Compound; Space group; Case; Functional; Calculated band gap [eV]
BaTa2Se3S3; Cm, monoclinic; -; HSE06 hybrid DFT; 1.68
Au4CuGa; -; (010)-oriented slab, approximately 11 Å in thickness, {001}-oriented with respect to the parent tetragonal axes; HSE06 hybrid DFT; 0.00
Pt2IBr2Cl3; Cc, monoclinic; -; B1WC; 1.81
K2SbBr5; C2, monoclinic; -; HISS; 2.41
BaPdGe (001); P213, cubic; film 13.5 angstroms in thickness; r²SCAN+D3(BJ); 0.00
RbICl (100); P-1, triclinic; film 9.1 angstroms in thickness; HSE06 hybrid DFT; 2.97
Nb3Pd2; I4/mmm; (101) surface, 5.5 Å film; HISS; 0.00
Au3CuIn (110); P21/c, monoclinic; film 8.7 angstroms in thickness; DFT (PBEsol); 0.00